Calculated properties

trisilylamine adsorbed on α-cristobalite SiO2(101) with 4.9 single silanols per nm², coverage 0.61 per nm², intact
functional: ωB97M-V//r²SCAN+rVV10
remark: the same calculation in r2SCAN+rVV10 missed its lab check
adsorption energy, negative when adsorption is favourable: -0.56 eV

hexafluoroacetylacetone (enol) adsorbed on Si(100)-(2×1), with one Cl on each dimer atom, not dissociated, surface concentration 0.85E14 cm-2
functional: r²SCAN+rVV10
remark: not checked against measurements
adsorption energy, negative when adsorption is favourable: -0.42 eV